Compound  Symmetry  System  Theory  Remark  Result
Sc-Mg-Mn compound Sc4MgMn  No. 216  (1 1 1) slab  r²SCAN  -  E_surf 1.03 J m-2
Fe2MoO6  Pbcn  -  r2SCAN+U  -  largest local moment 3.93 Bohr magnetons; saturation magnetisation μ_0M_s 0.00 T; lowest energy among non-FM spin configurations, referenced to FM -101 meV per magnetic atom
Ni-Al compound Ni2Al5  No. 15  -  r²SCAN  -  D_calc 4.23 g/cc; energy relative to the most stable decomposition products 46 meV per atom; cohesive energy Ec 4.32 eV per atom; density of states at the Fermi level 0.27 per eV per atom
CaGa5Si3  P21/m  -  r²SCAN  -  D_calc 4.27 g/cc; energy relative to the most stable decomposition products 36 meV per atom; cohesive energy Ec 3.56 eV per atom; density of states at the Fermi level 0.06 per eV per atom
molybdenum nickel phosphide (MoNi4P)  No. 51  -  r²SCAN  the magnetic order is undecided  largest local moment 0.80 Bohr magnetons; saturation magnetisation μ_0M_s 0.31 T; unsigned degree of spin polarisation at EF 41 %; lowest energy among non-FM spin configurations, referenced to FM 0.0 meV per magnetic atom
La2Cr2B3  P-3m1  -  r²SCAN  -  magnetization M 0.00 μB per atom
lithium manganese tin oxide (Li8Mn3Sn4O15)  No. 12  -  r2SCAN+U  -  calculated minimum vertical gap between the valence and conduction bands 1.94 eV
iron indium telluride (FeIn2Te4)  No. 8  -  r²SCAN  the magnetic order is undecided  largest local moment 3.36 Bohr magnetons; saturation magnetisation μ_0M_s 0.06 T; lowest energy among non-FM spin configurations, referenced to FM -109 meV per magnetic atom
TiGe2N4  Pnma  -  r2SCAN+rVV10  -  V/N 12.1 Å3/atom
magnesium nickel palladium telluride (MgNi2Pd9Te2)  No. 123  -  r²SCAN  the magnetic order is undecided  magnetization M 0.16 μB per atom
erbium hafnium cobalt silicide (ErHfCoSi2)  No. 12  NSP calculation  r²SCAN  -  formation energy per atom -0.77 eV per atom
lutetium cobalt carbide (LuCoC)  No. 14  (1 1 0) slab, NSP calculation  r²SCAN  -  work function φ 3.15 eV
lithium manganese oxide (Li12MnO7)  No. 62  -  r2SCAN+U  -  stabilisation energy of spiral magnetic order with respect to the lowest-energy collinear order 5.7 meV per magnetic atom; spin-spiral rotation angle per unit length 429 ° per nm; spin-spiral period 8 Å; angular deviation δθ from collinearity for the nearest twisted spin pair in the magnetic spiral 40 deg
potassium metaantimonate  No. 227  -  r²SCAN  -  D_calc 4.79 g/cc; cohesive energy Ec 4.12 eV per atom
strontium selenogallate  No. 97  -  r2SCAN+rVV10  -  K0 36 GPa
scandium cobalt antimonide (Sc6CoSb2)  No. 189  -  GGA-PBEsol  -  K0 83 GPa